| crystal | system | functional | remark | defect passivation energy, N₂ molecule reference, mid-gap Fermi level of amorphous In₂O₃ (negative = energy released) [eV] | reaction energy of passivation by NH₃ with release of 3/2 H₂, Fermi level at midgap of amorphous In₂O₃ (negative = exothermic) [eV] |
|---|---|---|---|---|---|
| O vacancy with added N near the amorphous HfO₂/amorphous In₂O₃ interface | 2.4 Å into the a-In₂O₃ from interface 1 | HISS | one site in one model; a lower structure may be missing; includes a wider rearrangement of the stack; not checked against measurements | 0.69 | 1.92 |